First-principles data

r²SCAN run on ThPa₃Co₄Sn₄ (space group P-4m2) finished: density = 10.42 g/cm³, energy above competing phases = 9 meV/atom, cohesive energy = 5.15 eV/atom, states at Fermi level = 0.73 per eV per atom
GGA-PBEsol run on Sr₂Rh₃Ir₂B₄ (space group Fmmm) finished: density = 9.75 g/cm³, states at Fermi level = 0.42 per eV per atom